r²SCAN on r²SCAN+rVV10 geometries predicts that a surface Ti atom (bonded to 5 N, and to Ga of the adsorbate; 0.1 Å below the adsorbate-free surface's top heavy atom) beside intact adsorbed GaCl3 on bare (100) face of TiN (at a coverage of 0.86/nm²) (remark: partly dissociated, with a bond stretched by over 18%; at best metastable, as a reacted form is lower) has a Ti Bader charge (ground state) of 1.81 e and a Bader charge of Ti with the core hole (hole charge included) of 1.43 e.
r²SCAN gives a Ti atom (bonded to 1 O at 1.83 Å, 4 N at 1.95 to 2.23 Å and 1 F at 2.36 Å; bonded to the added F; in the electrode's outer plane) at F on N's site (in the electrode's outer plane) in a stack of TiN(001)/monoclinic ZrO2(010)/TiN(001) capacitor with excess oxygen (5.5 atoms/nm²) (remark: one small model of the interface) a Ti Bader charge (ground state) of 2.04 e.
r²SCAN gives a substitutional zinc impurity at the aluminum site next to a substitutional titanium impurity at the aluminum site in AlN (aluminum nitride) (charge 0, atom: Ti with 4 N at 1.87 to 1.94 Å, part of the defect) a net Bader charge on Ti in the ground state of 2.00 e.
r²SCAN predicts that Ti substituting for Zr at the cation-centred (111) coherent twin boundary in ZrN (zirconium mononitride) [#225] has a Bader charge of Ti at the site nearest the fault plane of 1.50 e, a dNN(Ti), site closest to fault plane of 2.307 angstrom, a Bader charge on Ti in the bulk-like region far from the fault of 1.73 e, a nearest-neighbor distance of Ti far from the fault of 2.232 angstrom and a defect relaxation volume away from the fault, in the bulk-like region of -4.5 Å3.
r²SCAN gives an interstitial Ti atom in organosilicate glass (SiCOH) with 25% CH2 bridges (in the +2 charge state, mean over the most stable site of each cell) (remark: the glass is a bond-switching model) a net Bader charge of Ti of 1.61 e and a total magnetisation of 2 μB.
r²SCAN on r²SCAN+rVV10 geometries gives a Ti atom (in C9H21O3Ti; bonded to 3 O, and to 2 O of the surface) of reacted Ti(OiPr)4 (split into C9H21O3Ti (on Mo and O) and C3H7O (on Mo)) on Mo(110), with half a layer of O in threefold hollows (2×1) (coverage 0.55 per nm²) (remark: other products may be lower) a Ti Bader charge (ground state) of 2.19 e, a Bader charge of Ti with the core hole (hole charge included) of 1.86 e and a gain in QTAIM electron population of the adsorbate due to the core hole (exaggerates the charge transfer) of 1.08.
r²SCAN on r²SCAN+rVV10 geometries gives a surface Ti atom (bonded to H and 7 Si, and to Si of the adsorbate; 0.1 Å above the adsorbate-free surface's top heavy atom) beside intact adsorbed SiH3Cl on bare C54-TiSi2(001) (coverage 0.64 per nm²) (remark: the thin slab distorts; the surface is metastable, as it has a lower form; at best metastable, as a reacted form is lower) a Ti Bader charge (ground state) of 1.30 e and a Bader charge of Ti with the core hole (hole charge included) of 0.90 e.
r²SCAN on r²SCAN+rVV10 geometries predicts that a surface Ti atom (bonded to 9 Ti, and to 2 O and 3 C of the adsorbate; level with the adsorbate-free surface's top heavy atom) beside reacted Mo(CO)6 (split into C4MoO4 (on Ti), C (on Ti), O (on Ti) and CO (on Ti)) on bare Ti(0001) surface (at a coverage of 0.84/nm²) (remark: other products may be lower) has a Ti Bader charge (ground state) of 1.15 e and a Bader charge of Ti with the core hole (hole charge included) of 0.66 e.
r²SCAN on r²SCAN+rVV10 geometries predicts that a surface Ti atom (bonded to 5 O, and to O of the adsorbate; 1.6 Å below the adsorbate-free surface's top heavy atom) beside the adsorbed product of the step OH* + HCOOH → O2CH* + H2O on hydroxylated anatase TiO2(001) at a terminal OH coverage of 4.7 nm⁻² (at a coverage of 0.78/nm²) (remark: the real surface's full reconstruction is left out; the product may have lower forms) has a Ti Bader charge (ground state) of 2.35 e and a Bader charge of Ti with the core hole (hole charge included) of 2.14 e.
r²SCAN on r²SCAN+rVV10 geometries predicts that a Ti atom (in C6H18N3Ti; bonded to 3 N, and to 3 O of the surface) of the adsorbed product of the step O-H* + Ti(NMe2)4 → O-Ti(NMe2)3* + HNMe2 on hydroxylated β-Ga2O3(010), with 5.8 terminal OH and 5.8 bridging OH per nm² (coverage 0.73 per nm²) (remark: the product may have lower forms) has a Ti Bader charge (ground state) of 2.16 e, a Bader charge of Ti with the core hole (hole charge included) of 1.91 e and a gain in QTAIM electron population of the adsorbate due to the core hole (exaggerates the charge transfer) of 0.38.
r²SCAN on r²SCAN+rVV10 geometries predicts that a Ti atom (bonded to 4 F, and to 2 O of the surface) of intact adsorbed TiF4 on amorphous HfO2 with 6.7 OH per nm² (coverage 0.84 per nm²) (remark: one small patch, and a learned potential made the glass; partly dissociated, with a bond stretched by over 18%; a bond of the surface opens) has a Ti Bader charge (ground state) of 2.45 e.
r²SCAN gives a Ti atom (bonded to 1 O at 2.01 Å and 5 N at 2.05 to 2.14 Å; bonded to the added O; in the electrode's outer plane) at interstitial O (1.9 Å into the amorphous HfO2 from the electrode's outer plane) in a stack of TiN(001)/amorphous HfO2/TiN(001) (remark: one small model of the interface; the stack has a lower, rebuilt form; includes a wider rearrangement of the stack; atoms move off their sites) a Ti Bader charge (ground state) of 1.89 e.